Calculated properties

When Ba2Sn3Ge (#25) is calculated with DFT-r2SCAN, the density is 5.64 g/cm³.
When YInO3 (R-3c) is calculated with DFT-r2SCAN, the density is 6.32 g/cm³.